PBE run on MnPtAgGe [F-43m], using the MnCoAgGe cell parameters finished: DOS near EF (about ±0.2 eV) = 0.326 states/eV per atom, ⟨vF⟩ = 5.653 10⁵ m/s, spin polarization near the Fermi level = 28.99 %, maximum local spin moment = 3.869 μ_B
rev-vdW-DF2 run on MnCl2 [C2/m], -3% biaxial strain in the (001) plane, other dimensions held (remark: doubtful) finished: electron effective mass = 1.90 m_e
PBE run on ScBP2 [C2/m] finished: crystallographic density Dx = 3.312 g cm⁻³, average nearest-neighbour interatomic distance = 2.082 Å, cell length a = 10.64 Å, unit-cell parameter b = 3.225 Å, unit-cell edge length c = 7.474 Å, conventional unit cell angle β = 113.0 °
MACE-MPA-0 (machine-learned potential) run on Sc2YLuO6 [Pm] finished: formation energy = -3.68 eV atom⁻¹